- MoWO6 (space group P4mm), neutral Mo-site vacancy, supercell size: 32 atoms: PBEsol largest spin moment on one atom 1.814 μB